DFT results

harmonic transition-state theory on optB88-vdW//rev-vdW-DF2 predicts that the elementary step MoO(CH₃)Cl₂* + * → MoO(CH₃)Cl* + Cl* on Mo(110) (remark: the same calculation in rev-vdW-DF2 missed its lab check on barriers) has a log10 of the backward rate constant in s⁻¹ (300 °C, per site at unit coverages) of 7.8.

harmonic transition-state theory on RPBE//rev-vdW-DF2 predicts that the elementary step TiI₄* + AlI₃* → AlI₄* + TiI₃* on Al-terminated Al₃Ti(110) (remark: a pose with a barely broken bond is lower; the program warned about an electronic state; close to its periodic image, so may depend on the cell's size; only an estimate, as no saddle converged; further bonds break past the saddle) has a log10 of the backward rate constant in s⁻¹ (300 °C, per site at unit coverages) of 4.0.